Crystal	Space group	Method	Remark	Result
Lu₂VAsO₈	I4̄m2	r²SCAN	-	density 6.598 g/cc; mean nearest-neighbor separation 1.788 Å; unit-cell edge length a 6.987 Å; c-axis lattice parameter 6.226 Å; average distance between Lu and its 8 nearest neighbours 2.320 Å
GaAlSb2	P2/m	r²SCAN	-	density 4.766 g/cc; mean nearest-neighbor separation 2.602 Å; unit-cell edge length a 7.557 Å; cell parameter along the b axis 4.371 Å; c-axis lattice parameter 7.604 Å; angle β between the conventional lattice vectors a and c 109.3 degrees
YZn₂Si	Amm2	r²SCAN	-	density 5.749 g/cc; mean nearest-neighbor separation 2.603 Å; unit-cell edge length a 6.423 Å; cell parameter along the b axis 4.321 Å; c-axis lattice parameter 10.31 Å; ⟨d⟩ from the Si site to its 5 NNs 2.627 Å
Co8RhPt	P4/m	r²SCAN	-	density 10.85 g/cc; mean nearest-neighbor separation 2.499 Å; unit-cell edge length a 5.738 Å; c-axis lattice parameter 3.577 Å; average distance between Pt and its 12 nearest neighbours 2.579 Å; average distance between Rh and its 12 nearest neighbours 2.556 Å
AgLaO₂	P6₃/mmc	HSE	-	density 7.139 g/cc; mean nearest-neighbor separation 2.481 Å; unit-cell edge length a 3.677 Å; c-axis lattice parameter 11.07 Å; ⟨d⟩ from the Ag site to its 6 NNs 2.661 Å
Ta₃Au	P4/mmm	r²SCAN	-	density 17.26 g/cc; mean nearest-neighbor separation 2.838 Å; unit-cell edge length a 3.375 Å; c-axis lattice parameter 6.249 Å; ⟨d⟩ from the Ta site to its 14 NNs 3.035 Å
Mg₂Ti₃Ag	P4/mmm	r²SCAN	doubtful	density 4.434 g/cc; mean nearest-neighbor separation 2.876 Å; unit-cell edge length a 3.369 Å; c-axis lattice parameter 9.901 Å; mean radius of the first coordination shell around the titanium site 3.040 Å
La₆N₄TeS	C2/m	r²SCAN	-	density 6.637 g/cc; mean nearest-neighbor separation 2.672 Å; unit-cell edge length a 21.25 Å; cell parameter along the b axis 3.872 Å; c-axis lattice parameter 6.711 Å; angle β between the conventional lattice vectors a and c 108.1 degrees